DFT results

According to DD-PBE0 on HSE06 geometries, Y on the Zr site in monoclinic ZrO2 (charge 0, spin 1/2, about C1 symmetry, nucleus: O with 3 Zr at 2.06 to 2.18 Å, 2.68 Å from the atom with the most spin) (remark: a lower, rearranged state exists) has a ¹⁷O A_iso of -9.68 MHz, an electron–nuclear dipolar coupling constant T for ¹⁷O (A∥ = A_iso + 2T) of -11.8 MHz and a local spin population from Voronoi analysis of 0.069 electrons.